First-principles data

Mg6Ag5Au (Cmmm) by DFT-r2SCAN → density of states at the Fermi level with spin-orbit coupling 0.26 per eV per atom
RuIrS4 (P21/c) by DFT-r2SCAN → density of states at the Fermi level with spin-orbit coupling 0.41 per eV per atom, atomization energy per atom with SOC 4.57 eV per atom
HfRh4Zn3 (P4/mmm) by DFT-r2SCAN → density of states at the Fermi level with spin-orbit coupling 0.33 per eV per atom, atomization energy per atom with SOC 4.64 eV per atom
Rb4Pu3HfSe8 (R-3m) by r²SCAN+rVV10 → density of states at the Fermi level with spin-orbit coupling 0.85 per eV per atom
Y4ZnSb (F-43m) by DFT-r2SCAN → density of states at the Fermi level with spin-orbit coupling 0.68 per eV per atom
Sr5Al5Sn (P-6m2) by DFT-r2SCAN → density of states at the Fermi level with spin-orbit coupling 0.35 per eV per atom
Hf3TaN2 (Cmcm) by DFT-r2SCAN → density of states at the Fermi level with spin-orbit coupling 0.34 per eV per atom, atomization energy per atom with SOC 7.10 eV per atom
Sr2Pd3PtSi4 (P-4m2) by DFT-r2SCAN → density of states at the Fermi level with spin-orbit coupling 0.43 per eV per atom
Ca6YTe8 (Fm-3m) by r²SCAN+rVV10 → density of states at the Fermi level with spin-orbit coupling 0.28 per eV per atom
Fe4Ni15Sn (P4/mmm) by DFT-r2SCAN → density of states at the Fermi level with spin-orbit coupling 0.58 per eV per atom
Ta4Nb3W2 (C2/m) by DFT-r2SCAN → density of states at the Fermi level with spin-orbit coupling 1.07 per eV per atom, atomization energy per atom with SOC 7.16 eV per atom
W2Ir3Ga (P4/mmm) by DFT-r2SCAN → density of states at the Fermi level with spin-orbit coupling 0.32 per eV per atom
Ir2AuSn4 (R-3m) by DFT-r2SCAN → density of states at the Fermi level with spin-orbit coupling 0.37 per eV per atom
La2ScSn2 (P4/mbm) by DFT-r2SCAN → density of states at the Fermi level with spin-orbit coupling 0.58 per eV per atom
Sc5PtAu2 (Pbam) by DFT-r2SCAN → density of states at the Fermi level with spin-orbit coupling 0.77 per eV per atom
Zr4ZnSn (P4/mcc) by DFT-r2SCAN → density of states at the Fermi level with spin-orbit coupling 0.97 per eV per atom